First-principles data

* cubic IrCa₄ (space group No. 221), neutral V_Ca (12-fold site), simulation box of 40 atoms: PBEsol DOS within ~0.4 eV of E_F 0.655 states/eV per atom
* monoclinic Y₄SbAsSe₂ (space group No. 10): HSE12s DOS within ~0.4 eV of E_F 0.321 states/eV per atom